compound  functional  remark  E_m(Ru_i) along [10-1-1], self-interstitial [eV]
grain boundary self-diffusion along the (10-12)[1-210] symmetric tilt boundary in hcp Ru  DFT (r2SCAN)  this method missed its lab check; may depend on the cell's width  1.32